Calculated properties

crystal; functional; remark; 0 K thermochemical threshold energy [eV]
gas-phase EI fragmentation RuH₂F + e⁻ → [RuHF]⁺ + H + 2e⁻; B2GP-PLYP-D3(BJ)//ωB97X-D3(BJ); "not checked against measurements; a species has a lower, rearranged form"; 11.20